Simulation summary

a Ge dangling bond (backed by three Ge) near the interface of SiO2 on Ge(001), 0.7 Å into the Ge from interface 1, total charge 0, reaction: Ge• + H2O → Ge-OH + H
functional: DFT-HSE06
remark: one path at one site in one model; a route with other bond changes is lower; the released atom ends up bonded, not free; an end point may not be fully relaxed; more than one step, with one saddle converged; not checked against measurements
energy at the top of the minimum-energy path relative to the unreacted neutral dangling bond and isolated H₂O: 2.07 eV

gaseous bis(tert-butylimido)bis(dimethylamido)tungsten (W(NtBu)2(NMe2)2), C atom (bonded to 3 H and C; one of 6 alike), in the isolated-molecule limit
functional: PBEsol ΔSCF on r2SCAN+rVV10 geometries
remark: its lab check passed, but lacked some of these elements
vacuum-referenced C 1s core-level binding energy calibrated against one experimental peak: 289.88 eV
ΔBE(C 1s) vs. gas-phase CH₄ (reference C bonded to 4 H): -0.96 eV

gas-phase dissociation ZnEt(OSiH3)⁻ → Zn(OSiH3)⁻ + C2H5
functional: ωB97M-V//ωB97X-D3(BJ)
remark: not checked against measurements
D(0 K): 1.02 eV

Hf_Ti point defect 1.3 Å beneath the Al-terminated (110) surface of γ-TiAl, hkl relative to the axes of the 4-atom unit cell
functional: BEEF-vdW on rescaled rev-vdW-DF2 geometries
remark: the same calculation in rev-vdW-DF2 missed its lab check on pure metals
substitutional formation energy E_form (Hf supplied by solid hafnium, Ti removed to solid titanium): 0.16 eV
E_segr from a like site at 4.2 Å depth to this site (negative if exothermic): -0.10 eV